Calculated properties

compound; space group; system; method; remark; electron affinity χ [eV]; experimental value
ScY2AlO6 (11-20); P-6m2, No. 187; thickness t = 7.1 Å; r²SCAN; -; 1.60; -
Si; C2/m; (001) surface, 4.7 Å film, hydrogen-capped; GGA-PBEsol; -; 3.27; -
ZrSiC2; P63mc; (10-10) surface, 14.2 Å film; r²SCAN; -; 2.84; -
2H-AlP (10-10); -; thickness t = 10.0 Å; revTPSS; -; 3.80; -
1T-PtS2; -; ultrathin sheet, 4-layer; GGA-PBE; -; 4.83; -
Li2TaSbO6 (11-20); R-3, No. 148; thickness t = 7.8 Å; GGA-PBE; -; 5.11; -
ordered Ga0.6Al0.4P (010); Cm, No. 8; thickness t = 7.7 Å; DFT-LDA; -; 4.53; -
ordered Sc0.5Al0.5N (110); P4/mmm, No. 123; thickness t = 6.4 Å; GGA-PBEsol; -; 2.35; -
CdMgSSe; R3m; (11-20) surface, 8.4 Å film; revPBE+D3(BJ); -; 3.81; -
ordered Ga0.5Al0.5N (11-20); P3m1, No. 156; thickness t = 7.9 Å; HSE06@PBE; -; 3.15; -
rhombohedral Bi2Se3; R-3m, No. 166; ultrathin sheet, 3-layer; r²SCAN+rVV10; -; 5.09; -
AgCuIn2S4 (100); I-4, No. 82; thickness t = 11.2 Å; GGA-PBEsol; -; 4.14; -
NaBiF6 (001); Fm-3m, No. 225; thickness t = 13.0 Å; GGA-PBEsol; -; 7.04; -
Zn2CdS3 (100); Cmc2_1, No. 36; thickness t = 17.8 Å; HSE06@PBE; -; 3.84; -
Sb2SeTe2; R3m, No. 160; ultrathin sheet, 2-layer; PBE+D3(BJ); doubtful; 4.05; -
hexagonal Na3Sb (0001); P6_3/mmc, No. 194; thickness t = 4.8 Å; PBE+D3(BJ); -; 2.17; Na3Sb (hexagonal, P63/mmc): electron affinity = 2.5 eV (n-type photocathode)